{"compound": "SiH₂N(CH₃)₂ adsorbed on the (110) facet of Mo₃Si with Si as the terminating layer", "method": "rev-vdW-DF2", "shortest bond from adsorbate N to surface Si [Å]": 1.96, "shortest bond from adsorbate Si to surface Mo [Å]": 2.48, "shortest bond from adsorbate Si to surface Si [Å]": 2.58, "shortest bond from adsorbate H to surface Mo [Å]": 1.85, "C-N bond length within the adsorbate [Å]": 1.48, "N-Si bond length within the adsorbate [Å]": 1.92}